Computed values

Crystal; Symmetry; Method; Remark; Mixing enthalpy with respect to Fm-3m BaI2 and Fm-3m BaBr2 [meV atom⁻¹]
BaIBr (barium bromoiodide); F-43m; DFT (LDA); doubtful: it includes the strain energy of another functional's geometry; 30.57